Computed values

## In-Ga-Zn oxide (amorphous, 2:1:2 metal atomic ratio), Zn atom (with a share of the trapped electrons; neighbours O at 1.94, 1.98 and 2.21 Å; nearest metal In at 2.71 Å; 4.77 Å from the defect) at interstitial H (charge -1; as a hydroxyl; nearest metals In at 2.6 Å, Zn at 2.7 Å, In at 2.7 Å, In at 2.7 Å and In at 2.8 Å)
HSE06 on r²SCAN geometries results
remark: such values missed their lab check; a learned potential made the glass; it may ionize in a larger cell; metals trap two of the electrons, and in HSE06 such forms are almost never as stable as charge +1; includes a lasting rearrangement of the glass
C_Q (e²qQ/h) of ⁶⁷Zn: -24.4 MHz
ηQ: 0.59

## bare W(110), ordered monolayer of the phosphonic acid C6H7O3P (R-PO(OH)2 → RPO3* + H2, R = phenyl)
r²SCAN+rVV10 on rev-vdW-DF2 geometries results
remark: not checked against measurements; a small difference, which magnifies errors
reaction energy per additional molecule as coverage goes from 3.54 to 4.04 nm⁻² (negative if favourable): -4.9 eV
reaction energy per additional molecule as coverage goes from 4.04 to 4.72 nm⁻² (negative if favourable): -4.0 eV

## the reaction Al(C2H5)2Br* → Al(C2H5)Br* + C2H5* on Al-terminated Al3Ti(110)
harmonic transition-state theory on optB88-vdW//rev-vdW-DF2 results
remark: the same calculation in rev-vdW-DF2 missed its lab check on barriers; no saddle, as the path falls straight to the products; a reactant or product has no intact minimum
log10 of the reverse reaction rate per site in s⁻¹ at unit coverages and 300 °C: 10.6

## *AlHI → *AlI + *H on the Al/Ni-terminated NiAl(110) facet
rev-vdW-DF2 results
remark: this method missed its lab check
Ea from the adsorbed reactant: 0.06 eV

## hydroxylated monoclinic ZrO2(-111), with 4.5 bridging OH per nm², tetrakis(dimethylamido)zirconium adsorbed on a full inhibitor layer of bis(dimethylamino)dimethylsilane (bound by SiMe2(NMe2)2 + H* → SiC4H12N* + C2H7N; 2.3 per nm²), less one molecule per cell,, 1.33 nm² cell
r²SCAN+rVV10 results
remark: not checked against measurements
adsorption energy for molecular (undissociated) adsorption, negative if favorable: -2.08 eV

## layer of adsorbed NO on aluminum-terminated Al₃Ta (110), 1.4 nm² cell
rev-vdW-DF2 results
remark: not checked against measurements; at best metastable in rev-vdW-DF2
mean energy of adsorption per adsorbed species at 2.9 nm⁻² (more negative = stronger binding, zero = unbound): -2.61 eV

## MnP-type NiSi(010) with one adsorbed F atom per cell, 114 Å² surface cell
PBEsol + Boltzmann transport results
remark: the same calculation in r2SCAN missed its lab check on pure metals
1 − p, with p the Fuchs specularity parameter (0 for specular reflection): 0.560
surface-scattering contribution to the resistivity–thickness product per surface, thick-film limit, averaged over current directions: 12.16 μΩ cm nm
excess resistivity × film thickness per surface, thick-film limit, for current flow along [100]: 9.04 μΩ cm nm
excess resistivity × film thickness per surface, thick-film limit, for current flow along [001]: 15.28 μΩ cm nm
diffuse electron scattering cross section per defect: 18.9 Å²
resistivity-thickness product increment from surface defects, per unit areal density (1 nm⁻²), referenced to the clean surface: 4.11 μΩ cm nm

## NH₂/NH-terminated amorphous Si₃N₄ (4.3 NH₂/nm², 4.3 NH/nm²), reaction NH2* + Hacac → acac* + NH3 (Hacac = acetylacetone (enol)), 1.16 nm² cell
r²SCAN+rVV10 results
remark: one patch of a glass that a learned potential made; the slab has a lower form
lower bound for the imaginary normal-mode frequency of the first-order saddle point: 111 cm-1
ΔZPE‡ relative to the separated reactants: 0.07 eV

## the aqueous equilibrium [Cu(H2O)4]⁺ + CH3S⁻ ⇌ [Cu(CH3S)(H2O)2] + 2 H2O, ligand, in any protonation state: methanethiolate
r²SCAN-D4/SMD//B3LYP-D4 with no outer waters results
remark: the same calculation in ωB97M-V/SMD missed its lab check; the method's mean absolute error on like measurements is 8.8 log units
log₁₀ K_bind (25 °C): 23.8

## antipolar orthorhombic (Pbca) HfO2 with Zr on 50% of the cation sites, with the dopants filling adjacent cation planes in turn, normal to the polar phase's c axis, stress-free, Hf16Zr16O64 cell
DFT (LDA) results
smallest of the three pseudocubic lattice parameters: 4.967 Å
intermediate-length cell edge in the pseudocubic setting: 5.016 Å
long-axis lattice parameter of the pseudocubic cell: 5.194 Å

## NH₃ adsorbed at the bare TiN(111) surface terminated by Ti atoms, coverage 1.08 per nm², intact
rev-vdW-DF2 results
remark: the same calculation in r2SCAN+rVV10 missed its lab check
electronic adsorption energy ΔE_ads, exothermic negative: -1.12 eV

## hydroxyl-terminated beta-Ga₂O₃(010) with 5.8 terminal and 5.8 bridged OH per nm², band of the O-H stretch of hydrogen-bonded OH bonded to two Ga (the 2nd highest in wavenumber of 4 such; 2 modes per cell), 1.4 nm² cell
DFT (PBEsol) results
remark: not checked against measurements
IIR per cell (E ⊥ surface): 150 km/mol

## molybdenum (space group Im3̄m, No. 229), hop of a single Si impurity into an adjacent Mo vacancy, 2.73 Å jump with fractional vector 0.5, 0.5, 0.5
r²SCAN + a wind-force scattering model results
remark: this method missed its lab check; its sign is often wrong in transition metals
electron-wind coefficient K = Z*_wind ρ for current along the jump (negative for a push along the electron flow): 74 μΩ·cm

## extra Al atom in amorphous phosphosilicate with eight Si per P, charge 0, mean over cells
DD-PBE0 on r²SCAN geometries results
remark: not checked against measurements; the glass is a bond-switching model; a saddle is unconfirmed; charge or spin leaves the guest in some cells; a lower path may be missing
migration barrier over 10 Å from the lowest-energy site: 6.52 eV

## magnesium oxide, Al_Mg-Hᵢ associate, charge 0, atom: O with 1 Al at 1.79 Å and 4 Mg at 2.00 to 2.26 Å, 1.8 Å from the defect
PBEsol ΔSCF on r²SCAN geometries results
remark: such values missed their lab check
O 1s binding energy shift with respect to the pristine bulk: -0.57 eV

## Rh self-diffusion along the Σ5 (001) twist grain boundary in fcc Rh
RPBE results
remark: the same calculation in r2SCAN missed its lab check
Em(V_Rh) along [310]: 0.34 eV
Em(V_Rh) along [1̄30]: 0.35 eV

## rhenium interstitial in amorphous Ta₄N₅, relaxed from the largest voids, mean over sites
PBEsol on r²SCAN geometries results
remark: the same calculation in r2SCAN missed its lab check; a learned potential made the glass; the glass settled further at some sites; other atoms move most in some hops; single hops understate the barrier to diffusion
energy barrier of the most facile single hop: 1.20 eV
E_sol(TS) of the lowest-barrier hop, ref. bulk Re: 2.66 eV

## amorphous In-Ga-Zn oxide (In:Ga:Zn = 4:2:3), O atom (bonded to 3 In; 2.79 Å from the defect) at interstitial H (charge -1; as a hydroxyl; nearest metals Zn at 2.4 Å, In at 2.6 Å, In at 2.6 Å, In at 3.0 Å and In at 3.0 Å)
DFT (r2SCAN) results
remark: such values missed their lab check; a learned potential made the glass; it may ionize in a larger cell; metals trap two of the electrons, and in HSE06 such forms are almost never as stable as charge +1; includes a lasting rearrangement of the glass
¹⁷O quadrupole coupling C_Q (eQV_zz/h): 5.48 MHz
ηQ: 0.22

## electron-impact ion-pair formation of Ni⁺ and O⁻ from gas-phase NiO
CCSD(T)//ωB97X-D3(BJ) results
remark: not checked against measurements; some of this molecule's thresholds have a large triples correction
reaction threshold energy from thermochemistry at 0 K: 10.27 eV

## Ga-P bond-breaking step in wet etching of GaP (modeled by the Ga(OH)₂(H₂O)-PH₂ cluster) by liquid water, 1 further explicit water, in pure water, hydrolysis
r²SCAN-D4/SMD//B3LYP-D4 results
remark: this method missed its lab check; includes the metal's uptake of water; the metal may hold too few waters
ΔGRC relative to isolated reactants (T = 25 °C): -7.5 kJ/mol
Gibbs energy of the first transition state relative to the separated reactants (3 H transfers, 25 °C): 48.6 kJ/mol
G_rel of the intermediate (bond retained, no new ligand but H₂O on the metal, T = 25 °C, isolated reactants as zero): 10.5 kJ/mol
Gibbs energy of the second transition state relative to the separated reactants (Ga-O forms and Ga-P breaks, 25 °C): 45.1 kJ/mol
G(product complex) − G(separated reactants) at 25 °C: -1.2 kJ/mol

## an isolated pair of neutral Tc and Os atoms, lowest electronic state found, relative to the separate atoms
scalar-relativistic ωB97M-V results
remark: not checked against measurements
E_int at R = 0.35 Å: 10865.7 eV
E_int at R = 0.4 Å: 7446.3 eV
E_int at R = 0.45 Å: 5179.3 eV
E_int at R = 0.5 Å: 3655.5 eV
E_int at R = 0.6 Å: 1962.4 eV
E_int at R = 0.7 Å: 1125.0 eV

## gallium phosphide, H_P defect, charge +2, H relaxed off the site, no free-carrier scattering, 1e20 defects/cm³
PBEsol (partly with r²SCAN force constants) + T-matrix and Boltzmann transport results
remark: the same calculation in r2SCAN missed its lab check on dopants that give free carriers; rough, as an atom is too loosely held to be harmonic
mean rate of pure mass-difference scattering of phonons by defects at 0.5 THz: 0.0020 ns⁻¹
mean rate of pure mass-difference scattering of phonons by defects at 1 THz: 0.033 ns⁻¹
mean rate of pure mass-difference scattering of phonons by defects at 1.5 THz: 0.19 ns⁻¹
mean rate of pure mass-difference scattering of phonons by defects at 2 THz: 0.76 ns⁻¹
mean rate of pure mass-difference scattering of phonons by defects at 3 THz: 7.4 ns⁻¹

## clean (110) surface of molybdenum in comparison with amorphous SiO₂ bearing 4.1 OH per square nanometer, initial uptake of MoOCl4 after the inhibitor (dimethylamino)trimethylsilane (100 Pa; a layer with a one-molecule gap in each cell wherever it stays), precursor at 10 Pa
transition-state theory on r²SCAN+rVV10 (no better than guessing on published processes) results
remark: this method missed its lab check on sticking probabilities; first steps on ideal surfaces, not a film's selectivity; one patch of a glass that a learned potential made; the slab has a lower form; this approach missed its lab check on selectivity; uptake on Mo(110) may be too high
log10[uptake rate on Mo(110) / uptake rate on SiO₂] at 250 °C: 7.3

## bare Cu(100), HfCl4 adsorbed on a full inhibitor layer of (dimethylamino)trimethylsilane (bound by SiMe3(NMe2) → SiC5H14N* + ½ H2; 2.0 per nm²), 1.01 nm² cell
optB88-vdW//r²SCAN+rVV10 results
remark: not checked against measurements; it binds more strongly between the inhibitors
adsorption energy for molecular (undissociated) adsorption, negative if favorable: -0.99 eV